{"compound": "Co8H", "space_group": "P-3m1, trigonal", "method": "r²SCAN", "maximum atomic magnetic moment μ_max [Bohr magnetons]": 1.98, "μ_0M_s [T]": 1.87, "magnitude of the spin polarization at the Fermi level [%]": 65, "energy change from FM to the most stable non-FM ordering [meV per magnetic atom]": 141}
{"compound": "LuWO4", "space_group": "P2/c, monoclinic", "method": "r²SCANh", "maximum atomic magnetic moment μ_max [Bohr magnetons]": 0.37, "μ_0M_s [T]": 0.00, "energy change from FM to the most stable non-FM ordering [meV per magnetic atom]": -6}